{"compound": "SrCaCoF6", "space_group": "P-31c", "method": "r2SCAN+U", "per-atom electron population of the occupied Co(3d) states": 7.1, "centroid of the occupied Co 3d PDOS (E_VBM = 0) [eV]": -2.06, "per-atom electron population of the occupied F(2p) states": 5.8, "centroid of the occupied F 2p PDOS (E_VBM = 0) [eV]": -3.50}
{"compound": "HfFePtAl", "space_group": "F-43m", "method": "DFT (r2SCAN)", "per-atom electron population of the occupied Al(3p) states": 2.5, "band center ε_3p − EF of occupied Al states [eV]": -3.62}